First-principles data

Interstitial H next to interstitial N in monoclinic HfO2 (P21/c) (charge -1, spin 1/2, about C1 symmetry, nucleus: Hf with 7 O at 2.05 to 2.36 Å and 1 N at 2.32 Å, 2.32 Å from the atom with the most spin) was studied in r2SCAN on HSE06 geometries (remark: this charge is never the stable one; the isotropic part lacks core polarization), where its isotropic ¹⁷⁷Hf hyperfine coupling a equals 34.8 MHz and its axial ¹⁷⁷Hf hyperfine coupling b (A∥ = a + 2b) equals 4.53 MHz.